Calculated properties

* ScSb$_3$SeTe$_5$ [Pm, No. 6]: PET-OMat-S+D3(BJ) (machine-learned potential) (remark: without LO-TO splitting) highest-frequency Γ mode without LO–TO splitting 225 cm^-1
* VTaC$_2$ [P$\bar{6}$m2, No. 187]: SevenNet-l3i5 (machine-learned potential) (remark: without LO-TO splitting) highest-frequency Γ mode without LO–TO splitting 658 cm^-1
* KSn2AsBr2 [No. 187]: DFT (PBE) (remark: without LO-TO splitting) highest-frequency Γ mode without LO–TO splitting 152 cm^-1
* SrCaTi$_2$O$_6$ [I$\bar{4}$2m, No. 121]: MACE-MPA-0 (machine-learned potential) (remark: without LO-TO splitting) highest-frequency Γ mode without LO–TO splitting 801 cm^-1
* LuRu2Si2 [I4/mmm]: SevenNet-0 (machine-learned potential) (remark: without LO-TO splitting) highest-frequency Γ mode without LO–TO splitting 394 cm^-1
* MgAg$_2$ [Cmcm, No. 63], at 8 GPa: DFT (PBEsol) (remark: without LO-TO splitting) highest-frequency Γ mode without LO–TO splitting 301 cm^-1
* AuCuSbBi [P3m1, No. 156]: DFT (PBEsol) (remark: without LO-TO splitting) highest-frequency Γ mode without LO–TO splitting 196 cm^-1
* LiBO$_2$ [I$\bar{4}$2d, No. 122], -0.5% uniaxial deformation along [001]: DFT (PBEsol) (remark: without LO-TO splitting) highest-frequency Γ mode without LO–TO splitting 958 cm^-1
* CuLi$_2$Sb [Fm$\bar{3}$m, No. 225]: MACE-MPA-0 (machine-learned potential) (remark: without LO-TO splitting) highest-frequency Γ mode without LO–TO splitting 316 cm^-1
* C [R-3m], -0.8% biaxial strain in the (0001) plane: GFN1-xTB (tight binding) (remark: without LO-TO splitting) highest-frequency Γ mode without LO–TO splitting 1555 cm^-1; vs experiment: unstrained C (diamond, Fd-3m): highest zone-centre phonon = 1332 cm⁻¹ (single crystal, Raman)
* In$_2$GaAlO$_6$ [R3, No. 146]: SevenNet-l3i5 (machine-learned potential) (remark: without LO-TO splitting) highest-frequency Γ mode without LO–TO splitting 636 cm^-1
* LaLuO$_3$ [P3m1, No. 156]: DFT (PBEsol) (remark: without LO-TO splitting) highest-frequency Γ mode without LO–TO splitting 528 cm^-1
* CsLiTa2O6 [R3m]: SevenNet-l3i5 (machine-learned potential) (remark: without LO-TO splitting) highest-frequency Γ mode without LO–TO splitting 863 cm^-1
* anatase-type SnO$_2$: DFT (PBE) (remark: without LO-TO splitting) highest-frequency Γ mode without LO–TO splitting 698 cm^-1; vs experiment: SnO2 (rutile, P42/mnm): highest zone-centre phonon = 782 cm⁻¹ (single crystal, B2g)
* MoCoNi$_2$ [F$\bar{4}$3m, No. 216]: SevenNet-l3i5 (machine-learned potential) (remark: without LO-TO splitting) highest-frequency Γ mode without LO–TO splitting 188 cm^-1
* Sb4S3SeTe2, sheet, +1% uniaxial strain along a shortest lattice vector: PET-OMat-S (machine-learned potential) (remark: without LO-TO splitting) highest-frequency Γ mode without LO–TO splitting 245 cm^-1